AlAsIn3NP2 in Pm by r2SCAN -> mean distance from Al to its nearest neighbour 2.127 Å, mean distance from In to its nearest neighbour 2.321 Å
Al3BNP3 in Cm by r2SCAN -> mean distance from Al to its nearest neighbour 2.080 Å
ordered AcAl0.5In0.5Te2 in Pm by r2SCAN -> mean distance from Al to its nearest neighbour 2.706 Å, mean distance from In to its nearest neighbour 2.867 Å
Al3As4In2N in Imm2 by r2SCAN -> mean distance from Al to its nearest neighbour 2.321 Å
Zn4AlGa3P4O4 in P1 by r2SCAN -> mean distance from Al to its nearest neighbour 1.800 Å
Al5As3NP in Cm by r2SCAN -> mean distance from Al to its nearest neighbour 2.133 Å